Simulation summary

Calculations on GaSb-I with r2SCAN meta-GGA yield a theoretical minimum direct band gap of 0.481 eV. Experimentally, it has a band gap of 0.7 eV (sphalerite).